Computed values

B4N3P in Cm, +3.6% shear strain between [010] and [100] by GFN1-xTB (tight binding) -> directional harmonic mean hole mass ⟨1/mh*⟩⁻¹ 0.545 mₑ, strain energy per atom 6.116 meV per atom, shear stress σs 7.316 GPa